When an N atom (bonded to 3 Ga at 1.84 to 1.87 Å; 2.0 Å from the defect's centre; 4.2 Å into the GaN from the interface at the Ga face (0001) of GaN) at a Ga vacancy (charge +2; spin moment 1 μB; 3.4 Å into the GaN from the interface at the Ga face (0001) of GaN) in a stack of Al2O3/GaN(0001) is calculated with PBEsol ΔSCF on HSE06 geometries (remark: atoms' shifts narrowly missed their lab check; one small model of the interface; the glass has partly ordered; includes a wider rearrangement of the stack; atoms move off their sites), the final-state (screening) part of the N 1s shift (relative to the same atom without the defect) is -0.15 eV.
We ran PBEsol ΔSCF on HSE06 geometries on an N atom (bonded to 2 Al at 1.76 to 1.83 Å and 1 Ga at 1.89 Å; 2.8 Å from the defect's centre; 1.2 Å into the Al0.25Ga0.75N from the interface at the N face (000-1) of Al0.25Ga0.75N) at an N vacancy (charge +3; 3.3 Å into the Al0.25Ga0.75N from the interface at the N face (000-1) of Al0.25Ga0.75N) in a stack of Si3N4 on the polar faces of Al0.25Ga0.75N (remark: atoms' shifts narrowly missed their lab check; one small model of the interface) and found that its final-state (screening) part of the N 1s shift (relative to the mean line inside the Al0.25Ga0.75N without the defect) is -0.10 eV.